Task: estimate the DFT (r2SCAN) result for cobalt impurity at the CSL Σ3 (112)[1-10] symmetric tilt boundary in face-centred cubic copper (X_Cu substitutional at the GB, distance to GB plane 1.1 Å, one X atom per 0.63 nm²) (remark: this method missed its lab check).
Answer: E_seg relative to a substitutional site in bulk Cu (negative if bound) 0.06 eV

Q: What does LAK on r2SCAN geometries give for an O atom (neighbours Ga at 1.85 Å (which has 4 O), Zn at 1.92 Å (4 O), In at 2.09 Å (4 O); 2.61 Å from the defect) at an O vacancy (charge +1; the missing O was bonded to 2 In and 2 Zn; nearest metals Zn at 1.9 Å, In at 2.2 Å, In at 2.3 Å, Zn at 2.5 Å and Zn at 3.2 Å) in amorphous phase of InGaZnO4 (270 K/ps quench) (remark: a learned potential made the glass; this form is never the stable one in HSE06)?
A: The s-orbital spin population in the atom's PAW sphere is 0.009 electrons and the p-electron spin moment of the atom within its PAW sphere is 0.043 electrons.

Q: What does DFT (r2SCAN) give for the Ru interstitial in YAG (Al5Y3O12) (remark: the spin is unsure; a lower state may be missing)?
A: The number of unpaired spins in charge state +5 is 3, the number of unpaired spins in charge state +4 is 2, the number of unpaired spins in charge state +3 is 1, the number of unpaired spins in charge state +2 is 0.0, the number of unpaired spins in charge state +1 is 1 and the number of unpaired spins in charge state 0 is 0.0.

Task: estimate the r2SCAN on r2SCAN+rVV10 geometries result for an N atom (in C3H8HfN; bonded to 2 C and Hf) of the adsorbed product of the step O-H* + (O)2Hf(NEtMe)2* → (O)3Hf(NEtMe)* + HNEtMe (earlier: Hf(NEtMe)4 binds at O-H and loses NEtMe as HNEtMe, then the grafted group loses NEtMe as HNEtMe to another O-H) on hydroxylated monoclinic HfO2 (-111) facet with 2.3 terminal OH and 2.3 μ-OH groups per nm² (coverage 0.76 × 10¹⁴ cm⁻²) (remark: the product may have lower forms).
Answer: Q_Bader of N (ground state) -1.32 e, Bader charge on N in the core-hole state, including the charge of the hole -1.21 e and screening electrons gained by the adsorbate with the core hole (Bader count, which overstates charge transfer) 0.25

Task: estimate the PBE0-D3(BJ)//ωB97X-D3(BJ) result for gaseous ZrCp2Me (name: bis(cyclopentadienyl)(methyl)zirconium) (remark: not checked against measurements).
Answer: vertical ionisation energy (VIE) 5.72 eV and adiabatic ionization energy 5.69 eV

Q: What does hybrid DFT (HSE06) give for diffusion of interstitial Be in CuAu-I ordered In0.5Ga0.5As (an ordered alloy, path: the lowest for long-range travel within one plane, charge +2) (remark: not checked against measurements)?
A: The migration barrier Em is 0.97 eV.

Q: What does DD-RSH-CAM give for interstitial Si in 3R-MoS2 [R3m] (remark: a further charge may be stable; a lower state may be missing; this method missed its lab check)?
A: The maximum stable charge state is 2 e and the lowest thermodynamically stable charge state is 0.00 e.

Task: estimate the scalar-relativistic LDA result for an isolated pair of neutral Cu and Hg atoms (lowest electronic state found, relative to the separate atoms) (remark: not checked against measurements).
Answer: interatomic potential energy U(r) at r = 0.8 Å 478.3 eV, interatomic potential energy U(r) at r = 0.9 Å 292.9 eV, interatomic potential energy U(r) at r = 1 Å 184.2 eV, interatomic potential energy U(r) at r = 1.1 Å 117.3 eV, interatomic potential energy U(r) at r = 1.2 Å 74.94 eV and interatomic potential energy U(r) at r = 1.3 Å 47.61 eV

Q: What does B3LYP-D4/C-PCM with 12 explicit outer waters give for [In(HO2)2(H2O)4]+ (solvent: water) (octahedral, singlet, ligand bound by 2 O, protonated at O ×2; ligand, in any protonation state: peroxide) (remark: a structure keeps a stray imaginary mode)?
A: The mean In–O_ligand bond distance is 2.133 Å, the d_avg(In–OH₂) is 2.263 Å, the number of hydrogen bonds donated to outer-sphere water molecules is 10 and the number of hydrogen bonds donated to the solute by outer-shell water molecules is 6.

Q: What does harmonic transition-state theory on rev-vdW-DF2 give for the reaction Mo((CH3)3CN)(N(CH3)2)* → Mo(N(CH3)2)* + (CH3)3CN* on Si-terminated Mo5Si3(110) (remark: this method missed its lab check on barriers; a ligand is bound by another atom than usual; no saddle was found on the path)?
A: The log10(kf/s⁻¹) at 200 °C is 10.4, the log10(kf/s⁻¹) at 300 °C is 11.4 and the log10(kf/s⁻¹) at 400 °C is 12.0.

Task: estimate the r2SCAN+rVV10 result for InMe3 adsorbed on bare θ-TaN(0001), ending in Ta (molecular adsorption, coverage 1.12 nm⁻²) (remark: the surface is metastable, as it has a lower form; at best metastable, as a reacted form is lower in r2SCAN+rVV10).
Answer: surface distortion energy 0.09 eV, ΔE_def of the adsorbate 0.17 eV, adsorbate-surface interaction energy relative to the deformed fragments -0.85 eV and Ec^nl contribution to E_ads -0.43 eV

Q: What does r2SCAN+rVV10 give for the reaction Sn (adatom) + Ge (top layer) → Sn (top layer) + Ge (adatom) (an adatom's exchange into the top layer) on clean Si(001)-(2×1) surface with Ge as the topmost atomic layer (2.36 nm² slab cell)?
A: The zero-point vibrational contribution to the energy of reaction is 0.00 eV.

Task: estimate the LAK on r2SCAN geometries result for an O atom (bonded to 2 In and 1 Ga; to 3 In and 1 Ga without the defect; 2.72 Å from the defect) at an O vacancy holding one H (charge +1; as H on metal; the missing O was bonded to 1 In and 2 Ga; nearest metals Ga at 1.8 Å, In at 2.3 Å, Ga at 2.7 Å, In at 3.6 Å and In at 3.6 Å) in a-InGaZnO (In:Ga:Zn = 4:1:1) (remark: such values missed their lab check; a learned potential made the glass; the sign means little, as η is near 1).
Answer: ¹⁷O quadrupole coupling constant (C_Q) -3.20 MHz

Task: estimate the r2SCAN+rVV10 result for the reaction Si-O + H2 → Si-H + H-O of one molecule with one Si-O bond in non-crystalline HfSiO4 (at one 1.59 Å bond picked for a low transition state, with the attacked Si bonded to 4 O, and the leaving O to 1 Si and 1 Hf at an angle of 103° to the bond, at the transition state) (remark: a learned potential made the glass; the attacked bond doesn't fully break).
Answer: imaginary vibrational frequency with the remaining glass atoms frozen 1283 cm⁻¹, Si–O distance for the scissile bond (attacked to departing atom) 1.68 Å, separation between the Si under attack and the incoming molecule's attacking H 1.81 Å, internuclear distance r between the attacking and transferred H atoms of the molecule 1.08 Å and O···H distance (leaving atom to transferred atom) 1.18 Å

Q: What does r2SCAN+rVV10//rev-vdW-DF2 give for the cyclo[C(C)CCCCHCH] surface species on ruthenium (10-15) (remark: the same calculation in rev-vdW-DF2 missed its lab check)?
A: The energy of formation from CH4(g) and H2(g) is 8.71 eV.

Q: What does DFT (r2SCAN) give for an O vacancy with added H near the interface of orthorhombic Hf0.5Zr0.5O2(100) on amorphous SiO2 (0.3 Å deep in the o-phase Hf0.5Zr0.5O2, relative to interface 1) (remark: one site in one model; shallow levels aren't counted; the passivant doesn't stay bonded at the defect; includes a wider rearrangement of the stack; its depth differs with its charge)?
A: The stable charge state with the Fermi level at the VBM of orthorhombic Hf0.5Zr0.5O2 is 3 e and the lowest-formation-energy charge state at the CBM of orthorhombic Hf0.5Zr0.5O2 is -1 e.

Q: What does r2SCAN+rVV10 give for NEtMe2 adsorbed on α-cristobalite SiO2(101) with 4.9 single silanols per nm² (molecular adsorption, coverage 0.61 nm⁻²)?
A: The surface distortion energy is 0.30 eV, the ΔE_def of the adsorbate is 0.02 eV, the adsorbate-surface interaction energy relative to the deformed fragments is -1.28 eV and the Ec^nl contribution to E_ads is -0.28 eV.

Task: estimate the ωB97X-D3(BJ) result for the gas-phase abstraction Co(tmeda)Cl2 + CH3 → Co(CH3N(CH3)CH2CHN(CH3)CH3)Cl2 + CH4 (tmeda: tetramethylethylenediamine) (remark: spin-contaminated).
Answer: ΔSr(T = 298 K, P = 1 bar) 9.3 J/(mol K) and zero-point vibrational energy contribution to the heat of reaction 3.5 kJ/mol

Task: estimate the r2SCAN-D4//ωB97X-D3(BJ) result for the gas-phase bond fission of C3H6 yielding CH3CHCH + H (parent molecule: propene) (remark: not checked against measurements).
Answer: bond dissociation energy (BDE) at 0 K 4.51 eV

Q: What does r2SCAN+rVV10//rev-vdW-DF2 give for AlH(CH3)Cl(a) → Al(CH3)Cl(a) + H(a) on IrAl(110)-Al/Ir (remark: this method puts whole depositions too far uphill; a bond is so stretched that an adsorbate may be little more than its pieces)?
A: The reaction energy at infinite separation of the adsorbed species is 0.10 eV.

Task: estimate the r2SCAN+rVV10 result for the reaction BH3(g) → BH2* + H* (dissociative adsorption) at neighbouring atoms of two dimers in one row (bare Si and bare Si) on clean silicon (001) surface with a 2×1 reconstruction (2.36 nm² slab cell) (remark: not checked against measurements).
Answer: E_ads before reaction (negative = bound) -2.19 eV and reaction energy at the most stable site found, from separated reactants to product -2.64 eV

Task: estimate the DFT (PBEsol) result for rutile TiO2 with 1 Dy_Ti and 1 H_i per 8-f.u. cell (stress-free P1 phase, most stable arrangement tested, ideal rutile frame with a ≤ b, single-domain state at fixed strain and 0 K) (remark: the same calculation in r2SCAN+rVV10 missed its lab check; the cell is polar, so this may be a frozen ferroelectric's response; undoped rutile TiO2 comes out much too soft).
Answer: smallest principal component of the static permittivity tensor 28.1, intermediate principal static relative permittivity 73.3 and highest principal value of the static permittivity tensor 103

Task: estimate the r2SCAN-D4//ωB97X-D3(BJ) result for gaseous GaCl2(Me-amd) (name: dichloro(N,N'-dimethylacetamidinato)gallium) (remark: not checked against measurements).
Answer: vertical ionisation energy (VIE) 8.32 eV, adiabatic ionization energy 7.99 eV, adiabatic electron affinity EA_ad (anion undergoes rearrangement) 0.49 eV and VDE (rearranged anion) 3.00 eV

Q: What does LAK ΔSCF on r2SCAN geometries give for a Ga atom (neighbours O at 1.88, 1.91, 1.94, 1.95 and 1.96 Å; nearest metal Ga at 2.83 Å; 2.47 Å from the defect) at interstitial H (charge +1; as a hydroxyl; nearest metals Ga at 2.4 Å, Ga at 2.5 Å, Ga at 3.0 Å, Ga at 3.3 Å and Ga at 3.4 Å) in amorphous Ga2O3 (a-Ga2O3) (remark: not checked against measurements; a learned potential made the glass; without the cell's charged background, about 0.2 eV higher per unit of positive charge)?
A: The Ga 2p core-level binding energy shift relative to the Ga average in the defect-free film is 0.38 eV.